First-principles data

r2SCAN+rVV10 gives bis(cyclopentadienyl)dimethylhafnium adsorbed on bare (111) face of platinum (1.07 nm² cell) (remark: a lower, reacted state exists; its electronic state is in doubt) a nearest-neighbor distance from the molecule's Hf to surface Pt of 2.84 Å, a nearest-neighbor distance from the molecule's C to surface Pt of 2.09 Å, a max. Δd/d0 of the molecule's Hf-C bonds on adsorption of 18 % and a sum of the Bader net atomic charges over the adsorbed molecule of 0.80 e.